{"compound": "pristine GaN(10-10)", "system": "surface Ga atom (bonded to 3 N, and to O of the adsorbate; 0.1 Å above the adsorbate-free surface's top heavy atom) beside reacted MeOH (split into CH3O (on Ga) and H (on N)), adsorbate coverage of 1.01 per nm²", "method": "r²SCAN on r²SCAN+rVV10 geometries", "remark": "other products may be lower", "Bader effective charge of gallium in the ground state [e]": 1.71, "Bader charge of Ga with the core hole (hole charge included) [e]": 2.05}
{"compound": "beta-Ga2O3", "system": "F_O-C_O, net charge +1, at the O lattice position having 3 Ga atoms 1.84 to 1.94 Å away", "method": "DFT-r2SCAN", "QTAIM charge of a single Ga atom 1.4 Å away from the defect centre [e]": 1.79, "QTAIM charge of a single Ga atom 2.2 Å away from the defect centre [e]": 1.71, "QTAIM charge of a single O atom 2.2 Å away from the defect centre [e]": -1.30, "QTAIM charge of a single O atom 2.5 Å away from the defect centre [e]": -1.30, "QTAIM charge of a single Ga atom 2.6 Å away from the defect centre [e]": 2.01, "QTAIM charge of a single O atom 2.7 Å away from the defect centre [e]": -1.29}
{"compound": "InGaZnO4", "space_group": "P2/m", "system": "H_i-V_O, Ga and Zn ordered in rows, charge +1, on the O site with 2 Ga at 1.88 to 2.15 Å and 2 Zn at 1.97 Å, atom: Ga with 1 H at 1.77 Å and 4 O at 1.89 to 2.09 Å, 1.8 Å from the defect", "method": "DFT-r2SCAN", "ground-state partial charge on gallium from Bader analysis [e]": 1.80, "Bader charge difference Δq of Ga (defective minus pristine crystal) [e]": -0.13}
{"compound": "GaAs", "system": "H_i-O_As, charge 0, atom: Ga with 1 O at 1.99 Å and 3 As at 2.44 to 2.52 Å, 2.0 Å from the defect", "method": "DFT-r2SCAN", "ground-state partial charge on gallium from Bader analysis [e]": 0.92, "Bader charge difference Δq of Ga (defective minus pristine crystal) [e]": 0.25}
{"compound": "Ga single atom on pristine 1T-phase PtS2 monolayer, free-standing", "system": "at its landing site", "method": "r²SCAN+rVV10", "net atomic charge of Ga from Bader analysis [e]": 0.64, "nearest-neighbour Ga–S distance [angstrom]": 2.61, "nearest-neighbour Ga–Pt distance [angstrom]": 3.11}
{"compound": "CuAu-type InGaAs2", "system": "Ti_Ga center, In and Ga in alternate (001) planes (the real alloy is mostly random), charge +1, atom: Ga with 4 As at 2.46 to 2.51 Å, 4.2 Å from the defect", "method": "DFT-r2SCAN", "ground-state partial charge on gallium from Bader analysis [e]": 0.68, "Bader charge difference Δq of Ga (defective minus pristine crystal) [e]": 0.00}
{"compound": "(101) surface of α-cristobalite SiO2 with a single-silanol density of 4.9 nm⁻²", "system": "Ga atom (bonded to O of the surface) of reacted GaMe (split into GaHO (with OH from the slab, with no bond to the surface) and CH3 (on Si)), adsorbate coverage of 0.61 per nm²", "method": "r²SCAN on r²SCAN+rVV10 geometries", "remark": "other products may be lower", "Bader effective charge of gallium in the ground state [e]": 0.72, "Bader charge of Ga with the core hole (hole charge included) [e]": 1.42, "ΔN_Bader of the adsorbate (core-hole state minus ground state, overestimates charge transfer)": 0.31}
{"compound": "an extra Ga atom in amorphous In2O3", "system": "charge +3, mean over cells", "method": "DFT-r2SCAN", "remark": "a learned potential made the glass", "Bader charge of Ga at the start of migration [e]": 1.92, "M_tot (initial state of migration) [Bohr magnetons]": 0, "nearest-neighbour distance of Ga in the initial state of migration [angstrom]": 1.86, "distortion energy of the amorphous matrix in the initial state of migration [eV]": 4.97}